Simulation summary

Co4Ga3Ge (P4/mmm, no. 123) / PET-OMat-S (machine-learned potential) / single-crystal elastic constant C44 70.37 GPa / ν_H 0.370 / longitudinal sound speed in the polycrystalline material 5.011 km/s / polycrystalline transverse sound velocity 2.277 km/s / Θ_D (elastic) 332.8 K
Ti2Zr2CN3 (R-3m, no. 166) / PET-MAD-S 1.6 (machine-learned potential) / single-crystal elastic constant C44 184.2 GPa / ν_H 0.231 / longitudinal sound speed in the polycrystalline material 8.640 km/s / polycrystalline transverse sound velocity 5.108 km/s / Θ_D (elastic) 756.2 K
TaTiCo3Cu (R3m, no. 160) / EAM (force field) / single-crystal elastic constant C44 62.33 GPa / ν_H 0.325 / longitudinal sound speed in the polycrystalline material 5.148 km/s / polycrystalline transverse sound velocity 2.620 km/s / Θ_D (elastic) 371.0 K
NaRhCl6 (R-3) / SevenNet-l3i5 (machine-learned potential) / single-crystal elastic constant C44 4.34 GPa / ν_H 0.341 / longitudinal sound speed in the polycrystalline material 2.387 km/s / polycrystalline transverse sound velocity 1.172 km/s / Θ_D (elastic) 131.1 K
MgHf4Co5 (P4/mmm, no. 123) / MACE-MPA-0 (machine-learned potential) / single-crystal elastic constant C44 54.15 GPa / ν_H 0.299 / longitudinal sound speed in the polycrystalline material 4.249 km/s / polycrystalline transverse sound velocity 2.275 km/s / Θ_D (elastic) 303.5 K
TiNi2Si3 (I4/mmm, no. 139) / PET-OMat-S (machine-learned potential) / single-crystal elastic constant C44 82.04 GPa / ν_H 0.285 / longitudinal sound speed in the polycrystalline material 7.052 km/s / polycrystalline transverse sound velocity 3.869 km/s / Θ_D (elastic) 538.7 K
TaMoW2Co8 (P3m1, no. 156) / PET-OMat-S (machine-learned potential) / single-crystal elastic constant C44 86.03 GPa / ν_H 0.294 / longitudinal sound speed in the polycrystalline material 5.345 km/s / polycrystalline transverse sound velocity 2.889 km/s / Θ_D (elastic) 417.3 K
CoNi3SiGe (P3m1, no. 156) / MACE-MPA-0 (machine-learned potential) / single-crystal elastic constant C44 46.79 GPa / ν_H 0.389 / longitudinal sound speed in the polycrystalline material 5.481 km/s / polycrystalline transverse sound velocity 2.332 km/s / Θ_D (elastic) 350.1 K